First-principles data

Within DFT-r2SCAN, substitutional Ti on the Al site at the Σ5(210)[001] symmetric tilt grain boundary of CsCl-type NiAl (areal solute density 1.36 atoms/nm²) is found to have a min. Ti-Ni interatomic distance, d_min of 2.46 Å, a min. Ti-Al interatomic distance, d_min of 2.88 Å, a Q_Bader of solute Ti of 1.38 e and a dilation normal to the GB plane relative to the clean GB of 0.00 Å.